Computed values

| compound | case | method | remark | result |
|---|---|---|---|---|
| clean Si(111)-(2×2) with adatoms | reaction SbCl3(g) → SbCl2* + Cl* (dissociative adsorption; SbCl2 goes to the Si rest atom and Cl to the Si adatom) at an adatom and the nearest rest atom (bare Si and bare Si), periodic surface cell, 1.54 nm² | r²SCAN+rVV10 | not checked against measurements; other bonds change too | E_rxn (product vs. separated reactants) -1.98 eV |
| the reaction C2H4* → CH2CH* + H* on Ir(100) | - | rev-vdW-DF2 | this method missed its lab check | activation barrier relative to the adsorbed reactant 0.29 eV; transition-state energy referenced to the vapour-phase reactant -1.39 eV |
| H-terminated 3C-SiC(001)-(2×1) | reaction NH3(g) + H* → NH2* + H2(g) (exchange with a surface group; the two bonds swap partners) at a surface Si atom, periodic surface cell, 1.52 nm² | transition-state theory on RPBE//r²SCAN+rVV10 | not checked against measurements | log rate (base 10, s⁻¹ per free site) with the gas at 1 Torr as the initial state, at 1100 °C -4.9; log rate (base 10, s⁻¹ per free site) with the gas at 1 Torr as the initial state, at 1350 °C -3.7; log rate (base 10, s⁻¹ per free site) with the gas at 1 Torr as the initial state, at 1600 °C -2.9 |
| outward diffusion of F at the Si/Ti-terminated TiSi(210) surface | axes b < c < a, the most weakly bound atom of an adsorbed layer of 5.1 F atoms/nm² (5 per cell), with the others left on the surface, from its most stable site 2.15 to 4.3 Å deep to that up to 2.15 Å deep | RPBE on rescaled rev-vdW-DF2 geometries | not checked against measurements | energy barrier for the entire pathway, neglecting zero-point vibrational energy 0.82 eV |